Calculated properties

Compound & Symmetry & Case & Method & Remark & Result \\
\hline
tungsten titanium nitride (WTiN2) & P-3m1 & (10-10) face, 9.8 Å thin film & DFT (PBE) & - & density of electronic states g(E) within roughly 0.2 eV on either side of the Fermi level 0.370 states/eV per atom \\
W2Mo2S7Se & Cm & Sb substituting for S (site 4 of 7), 1 in 14 & DFT (PBE) & doubtful: the moment doesn't fit the electron count, so bands are partly filled on this k-mesh & total spin magnetic moment of the cell 0.602 μB; max. atomic spin moment m_s 0.152 μB \\